{"formula": "WMoS₃Se", "sg": "P3m1, no. 156", "case": "bismuth-for-sulfur substitution (Bi_{S}) (site 2 of 3), doped with 3.7% bismuth", "xc": "DFT-HSE06", "remark": "doubtful: the step to a band edge, which was taken from another method's bands, may not hold here", "calculated largest energy gap near the Fermi level [eV]": 0.835, "calculated energy gap between occupied and unoccupied states [eV]": 0.404}